r2SCAN+rVV10 gives La4O4Te3Br4 (P2) an E_form of -2.6 eV atom⁻¹. DFT-r2SCAN predicts that AuSbTe (C2/m) has an E_form of -0.1 eV atom⁻¹. r2SCAN+rVV10 predicts that EuLiAs (P63/mmc) has an E_form of -1.2 eV atom⁻¹. DFT-r2SCAN predicts that SiP2H2 (Fdd2) has an E_form of -0.1 eV atom⁻¹.